MgTe(10-10) (P6_3mc) with a CaF2(111) (Fm-3m) overlayer | r2SCAN+rVV10 with HSE06 band edges | valence band lineup (film measured from the substrate): -4.89 eV | conduction band lineup (film measured from the substrate): 1.49 eV
C(111) (Fd-3m) with a Cs2O(0001) (R-3m) overlayer, coincidence cell 4 | r2SCAN+rVV10 with HSE06 band edges | valence band lineup (film measured from the substrate): 1.88 eV | conduction band lineup (film measured from the substrate): -1.16 eV